At the optB88-vdW//r2SCAN+rVV10 level, the reaction MoOF4 → MoOF3* + F* on Cu native-oxide surrogate, Cu₂O(100) with 5.6 bridging OH per square nanometer (in-plane cell area 1.43 nm²) (remark: not checked against measurements) shows an energy of the adsorbed products relative to the separated reactants of -0.61 eV.
At the RPBE//rev-vdW-DF2 level, the reaction CFO* → CO* + F* on W(110) (remark: not checked against measurements) shows an energy change of the surface reaction, each species adsorbed on its own of -1.25 eV.
According to rev-vdW-DF2, CHCOH(ads) → CCOH(ads) + H(ads) on the Ru(0001) surface (remark: not checked against measurements) has an energy change of the surface reaction, each species adsorbed on its own of 0.01 eV.
According to r2SCAN+rVV10, the reaction Si-O + H2 → Si-H + H-O of one molecule with one Si-O bond in amorphous silicon oxyfluoride (SiOF) whose F atomic fraction is 7% (represented by Si₃₆F₈O₆₈) (attack on Si bonded to 4 O, cleaving one typical 1.62 Å bond to O that bridges 2 Si at 150°) (remark: this method missed its lab check on reaction energies; the glass is a bond-switching model) has a reaction energy ΔE referenced to the isolated molecule and the bare glass, negative if favorable of 1.23 eV.
According to RPBE//rev-vdW-DF2, the reaction NH3* → NH2* + H* on Ir(111) precovered with 1.2 (MeCp) per nm² (1.61 nm² cell) (remark: not checked against measurements) has an energy change of the surface reaction, each species adsorbed on its own of 0.48 eV.
According to RPBE//rev-vdW-DF2, HN(CH₃)₂(ads) → N(CH₃)₂(ads) + H(ads) on Al-terminated Al₃Ti(110) (remark: not checked against measurements) has an energy change of the surface reaction, each species adsorbed on its own of 0.12 eV.
According to r2SCAN+rVV10, the reaction SiH2* → SiH* + H* (decomposition of an adsorbed fragment; the group's H moves to a surface Ge atom that is two bonds from its site) bridging the two atoms of one dimer (Ge and Ge) on (001)-(2×1) surface of Si with a Ge surface layer one atom thick, clean away from the reaction site (in-plane supercell area 2.36 nm²) (remark: not checked against measurements; the path was followed in a higher electronic state) has a reaction energy, E(products) − E(reactants) of 0.49 eV.
According to RPBE//rev-vdW-DF2, the reaction SiClF3* → SiF3* + Cl* on Si-terminated Mo3Si(110) (remark: not checked against measurements) has an energy change of the surface reaction, each species adsorbed on its own of -0.43 eV.
At the optB88-vdW//r2SCAN+rVV10 level, the reaction Mo(MeCp)(CO)2(NO) → O* + C8H7MoNO2* (Mo(MeCp)(CO)2(NO) = dicarbonyl(methylcyclopentadienyl)(nitrosyl)molybdenum) on clean Mo(110) (in-plane cell area 1.12 nm²) (remark: not checked against measurements) shows an adsorbed-product state energy with respect to the isolated reactants (with annealing of the surface) of -9.71 eV.
According to r2SCAN+rVV10//rev-vdW-DF2, the Al(CH₃)₂Cl* + RhCl(CO)₂* → Al(CH₃)₂Cl₂* + Rh(CO)₂* step on the (110) surface of RhAl with mixed Al/Rh termination (remark: this method puts whole depositions too far uphill) has an energy change of the surface reaction, each species adsorbed on its own of -0.25 eV.
According to r2SCAN+rVV10, the reaction [C5H7O2]* + MoO2Cl2 → Cl* + [C5H7O2]MoO2Cl* at a full inhibitor layer of acetylacetone (enol) (bound by Hacac → C5H7O2* + ½ H2; 2.7 per nm²) on clean Cu(111) (in-plane cell area 1.48 nm²) (remark: not checked against measurements) has an energy of the adsorbed products relative to the separated reactants of -1.41 eV.
According to r2SCAN+rVV10//rev-vdW-DF2, the elementary step CHCN* → CH* + CN* on TiN(100) with mixed N/Ti termination (remark: not checked against measurements) has an energy change of the surface reaction, each species adsorbed on its own of 1.21 eV.
At the ωB97M-V//r2SCAN+rVV10 level, the reaction [C2H3O2]* + AlMe3 → Me* + [C2H3O2]AlMe2 (AlMe3 = trimethylaluminium) at a full inhibitor layer of acetic acid (bound by AcOH + OH* → C2H3O2* + H2O; 3.4 per nm²), less one molecule per cell, on amorphous SiO₂ with 4.1 OH/nm² (in-plane cell area 1.45 nm²) (remark: not checked against measurements; one patch of a glass that a learned potential made; the slab has a lower form) shows an energy of the adsorbed products relative to the separated reactants of -1.58 eV and a reaction energy from the separated reactants to the separated products of -1.05 eV.
According to optB88-vdW//r2SCAN+rVV10, the reaction MoO2Br2 → MoO2Br2* (in which the surface's N-H bond parts) on AlN(0001) slab in which three of every four top aluminum atoms carry NH₂ and the fourth carries NH₃ (in-plane cell area 1.00 nm²) (remark: not checked against measurements; the polar slab has an unscreened field) has an adsorbed-product state energy with respect to the isolated reactants (with annealing of the surface) of -0.68 eV.
At the rev-vdW-DF2 level, the elementary reaction Ta(NH₂)Br₂* + H* → Ta(NH₂)Br* + HBr* on ε-TaN(101̄1) with N termination (remark: this method puts whole depositions too far uphill) shows an energy change of the surface reaction, each species adsorbed on its own of 2.12 eV.
According to RPBE//r2SCAN+rVV10, the reaction O-H* + O-Hf(NEtMe)3* → (O)2Hf(NEtMe)2* + HNEtMe (later ligand exchange; following O-H* + Hf(NEtMe)4 → O-Hf(NEtMe)3* + HNEtMe; the grafted Hf is bonded to one O and one OH of the surface) on hydroxylated hexagonal La₂O₃(0001) with a surface OH concentration of 10.0 × 10¹⁴ cm⁻² (in-plane supercell area 1.20 nm²) (remark: not checked against measurements) has a ΔE_rxn (separated products) of -0.90 eV, a ΔEr at the best site identified, products at infinite separation of -0.83 eV, an energy change of reaction up to the adsorbed products of -0.35 eV and an energy required to desorb the gaseous product of -0.54 eV.